Within HSE06+D3(BJ), an interstitial O defect in the near-interface region of an amorphous Al<sub>2</sub>O<sub>3</sub>/monolayer MoS<sub>2</sub> stack (5.5 Å deep in the a-Al<sub>2</sub>O<sub>3</sub> layer measured from interface 1, with bonds to 2 Al and 1 O when charged +1, and to 3 Al when charged -2) (remark: one site in one model; the glass itself may hold the carrier; this method missed its lab check; includes rebonding) is found to have a vertical +1→0 CTL above the VBM of 1L MoS<sub>2</sub> of 1.92 eV, a lattice relaxation energy following the vertical +1 → 0 transition of 1.80 eV and a mass-weighted atomic displacement on charge capture or emission, ΔQ (+1/0) of 5.3 amu^½ Å.

Within DD-r2SCAN, vanadium (V, which isn't a vacancy) on Mg's site in MgO (space group Fm-3m) (net spin 0 μB at charge +3 and 1 μB at charge +2) is found to have a mass-weighted structural difference ΔQ = (Σ m<sub>i</sub> ΔR_i²)^½ between charge states +3 and +2 of 1.15 amu^½ Å and a largest atomic displacement between the +3 and +2 charge states of 0.11 Å.

Within DFT (r2SCAN), a N-for-P substitution adjacent to an O-for-P substitution (NP–OP) in InP (charge +1, Cs symmetry, atom: the defect's N, with 4 In as neighbours) (remark: the structure may be metastable in r2SCAN) is found to have a highest single-atom vibrational wavenumber with all other atoms frozen of 475 cm-1, a ν̃_E (intermediate-stiffness axis, all other atoms fixed) of 415 cm-1 and an Einstein-oscillator wavenumber ν̃_E for one atom vibrating along its axis of smallest force constant in an otherwise rigid lattice of 385 cm-1.

Within rev-vdW-DF2, Si2H6 adsorbed on Si-terminated PtSi(011) (axes b < a < c) precovered with 6.3 Cl per nm² (1.58 nm² cell) (remark: this method missed its lab check on clean surfaces) is found to have an E<sub>ads</sub> (negative if bound) of -0.27 eV and a change in adsorption energy relative to the clean surface (positive = weaker binding) of 0.08 eV.

the reaction Rh(cod)(Cp)* + O* → Rh(cyclo[CCHCHCHCH])(cod)* + OH* on Rh(211) precovered with 7.9 O per nm² (1.78 nm² cell, cod: 1,5-cyclooctadiene) was studied in harmonic transition-state theory on r2SCAN+rVV10//rev-vdW-DF2 (remark: the same calculation in rev-vdW-DF2 missed its lab check on clean surfaces' barriers; the surface itself rearranges; the layer rearranges into a higher form than its reference, and a lower one may exist; an adsorbate's ring lies on the surface, and has nearly left its metal; the slab's lower magnetic state isn't used; may be too fast, as any rise to the separated fragments isn't counted), where its 200 °C forward rate constant per site at unit coverages, log10(k/s⁻¹) equals 2.3, its 300 °C forward rate constant per site at unit coverages, log10(k/s⁻¹) equals 4.2 and its 400 °C forward rate constant per site at unit coverages, log10(k/s⁻¹) equals 5.6.

Within TASK, a near-interface As vacancy at Al<sub>2</sub>O<sub>3</sub> on cation-terminated In<sub>0.5</sub>Ga<sub>0.5</sub>As(001) (depth 4.9 Å in In<sub>0.5</sub>Ga<sub>0.5</sub>As from interface 1, upper cation-terminated In<sub>0.5</sub>Ga<sub>0.5</sub>As(001)/Al<sub>2</sub>O<sub>3</sub> interface) (remark: one site in one model; one charge is only metastable; the same calculation in HSE06 missed its lab check) is found to have a (+3/+2) charge transition level above the VBM of In<sub>0.5</sub>Ga<sub>0.5</sub>As of -0.37 eV.

An O atom (bonded to 3 In and 1 Zn; 3.17 Å from the defect) at an O vacancy (charge +2; the missing O was bonded to 3 In and 1 Zn; nearest metals Zn at 2.0 Å, In at 2.4 Å, In at 2.5 Å, In at 2.6 Å and In at 3.3 Å) in amorphous In-Zn oxide (In:Zn = 2:1) was studied in DFT (r2SCAN) (remark: such values missed their lab check; a learned potential made the glass; the sign means little, as η is near 1), where its ¹⁷O quadrupolar coupling constant C_Q equals 1.44 MHz and its η (EFG) equals 0.90.

Mo-doped Zn<sub>2</sub>SnO<sub>4</sub> (P<sub>4122</sub>), 6.25% Mo_Zn, 1.5×10²¹ cm⁻³ (charge-neutral periodic doping, site bonded to 6 oxygen atoms, cell fixed to the undoped r2SCAN lattice, no spin-orbit interaction) was studied in LAK on r2SCAN geometries (remark: not checked against measurements), where its theoretical E<sub>C</sub> − E<sub>V</sub> of the undoped host equals 2.263 eV.